Task: estimate the DFT (r2SCAN) result for Si-site Sb in cobalt disilicide (CoSi2) (Fm-3m) (Δμ_i ≤ 0 and vacancy E_f ≥ 0 as the only bounds on the rich limits, no limits from other compounds) (remark: not checked against measurements).
Answer: Sb impurity formation energy in the Co-rich limit, referenced to bulk Sb 1.12 eV and Sb impurity formation energy in the Si-rich limit, referenced to bulk Sb 1.73 eV

Q: What does rev-vdW-DF2 give for the band of the Hf-O stretch of O bonded to Ge and Hf (mixed with the Ge-O stretch of O bonded to Ge and Hf; one mode per cell) at the reacting site after the step Ge-O-H* + HfCl4 → Ge-O-HfCl3* + HCl (earlier: GeCl4 binds at O-H and loses Cl as HCl, then H2O replaces the grafted group's Cl with OH, releasing HCl (three times)) on α-cristobalite SiO2(101) surface with 4.9 single silanol groups per nm² (cell area 1.6 nm²) (remark: such values missed their lab check in r2SCAN+rVV10; the product may have lower forms)?
A: The harmonic frequency is 531 cm-1.

Task: estimate the rev-vdW-DF2 result for the ALD surface step H2* + I* → HI* + H* on Mo(321) with 6.3 nm⁻² of preadsorbed I (surface cell area 1.11 nm²) (remark: not checked against measurements; an adsorbed state may be short-lived).
Answer: energy of reaction with all species adsorbed separately 0.70 eV

Task: estimate the PBEsol on HSE06 geometries result for N on O's site next to N on O's site in HfZrO4 (Pc) (polar orthorhombic phase, Hf and Zr in alternate (001) planes, charge -1, spin 1/2, on the O site with 2 Hf and 1 Zr at a mean 2.11 Å and the O site with 2 Hf and 2 Zr at a mean 2.19 Å, about C1 symmetry, nucleus: Hf with 6 O at 2.04 to 2.25 Å and 1 N at 2.17 Å, 2.17 Å from the atom with the most spin) (remark: this charge is never the stable one).
Answer: Voronoi atomic spin population ρ -0.003 electrons

Task: estimate the DD-PBE0 on HSE06 geometries result for a pair made of Al-site Si and an Al vacancy in aluminium nitride (AlN) (charge 0, spin 1, about C1 symmetry, nucleus: N with 3 Al at 1.81 to 1.82 Å, 3.4 Å from the atom with the most spin).
Answer: ¹⁴N isotropic hyperfine coupling constant 6.40 MHz, ¹⁴N anisotropic hyperfine constant b (A∥ = a + 2b) 3.69 MHz, ¹⁴N nuclear quadrupole coupling constant 0.68 MHz and Voronoi atomic spin population ρ 0.152 electrons

Task: estimate the r2SCAN+rVV10 on rescaled rev-vdW-DF2 geometries result for hydrogen incorporated substitutionally at one lattice site 5.2 Å into ferromagnetic nickel from its (100) surface (H off-centre in the vacancy, vacancy formation energy included) (remark: the same calculation in rev-vdW-DF2 missed its lab check on pure metals).
Answer: substitution energy E_sub, H on Ni site, μ_H = ½ μ(H2, gas), μ_Ni = μ(ferromagnetic bulk Ni) 1.40 eV

Q: What does harmonic transition-state theory on RPBE//rev-vdW-DF2 give for SiH4(ads) → SiH3(ads) + H(ads) on Si-terminated IrSi(011), axes b < a < c, at an Cl precoverage of 8.9 nm⁻² (surface cell area 1.57 nm²) (remark: any barrier to entering the layer is left out)?
A: The log10(s_r) at 300 °C, with s_r the reactive sticking coefficient without blocking by the layer is -14.8.

Q: What does r2SCAN+rVV10 on rescaled r2SCAN geometries give for the V_Ir–P complex in iridium dioxide (IrO2) (P42/mnm) (P neighboring 6 O, incl. Ir vacancy formation, μ_P from P2(g), μ_Ir from pure Ir) (remark: not checked against measurements)?
A: The solution energy E_sol excluding zero-point energy is -3.20 eV and the heat of solution with the ZPE correction calculated in r2SCAN is -3.15 eV.

Q: What does hybrid DFT (HSE06) give for vacancy-compensated Gd-doped Pca2₁ Hf0.75Zr0.25O2, Gd on 12.5% of cation sites and vacancies on 3.12% of O sites (unstressed, one Hf21Zr7Gd4O62 special quasi-random structure, single-domain, long axis labelled 1, positive 3 along the polarization relative to the fluorite parent phase) (remark: not checked against measurements)?
A: The piezoelectric charge coefficient (d33) is -0.7 pm/V, the piezoelectric charge coefficient (d31) is -0.1 pm/V, the piezoelectric charge coefficient (d32) is -2.4 pm/V, the piezoelectric charge coefficient (d15) is 1.7 pm/V, the piezoelectric charge coefficient (d24) is 7.7 pm/V and the film piezoelectric modulus d33,f under substrate clamping, along c is -1.56 pm/V.

Task: estimate the CCSD(T) with measured sublimation enthalpies result for the reaction WO2Cl2(g) + 1/2 CH3OH(g) → W(s) + 1/2 CO(g) + O2(g) + 2 HCl(g).
Answer: heat of reaction at 298 K (ΔH) 5.93 eV

Task: estimate the r2SCAN+rVV10 result for the Ru/o-ZrO2/Ru stack in short circuit ((111)-oriented Pca2_1 film, (0001)-oriented metal) (6 cation planes thick, hcp Ru strained to fit the film, abrupt single-domain model, polarization counted from cubic fluorite, with 1/2 O added and 1/2 H added for each outermost cation at its top interface, polarized toward the top interface, planes counted from the interface that the polarization points away from) (remark: not checked against measurements).
Answer: layer-resolved out-of-plane cation–anion polar shift (cation layer 1) 0.19 Å, layer-resolved out-of-plane cation–anion polar shift (cation layer 2) 0.21 Å, layer-resolved out-of-plane cation–anion polar shift (cation layer 3) 0.21 Å, layer-resolved out-of-plane cation–anion polar shift (cation layer 4) 0.21 Å, layer-resolved out-of-plane cation–anion polar shift (cation layer 5) 0.20 Å and layer-resolved out-of-plane cation–anion polar shift (cation layer 6) 0.23 Å

Task: estimate the RPBE result for Al diffusion along the Σ3 (112)[1-10] symmetric tilt grain boundary in fcc Rh (remark: the same calculation in r2SCAN missed its lab check).
Answer: segregation energy relative to the most stable site in bulk Rh (negative = favourable) -0.09 eV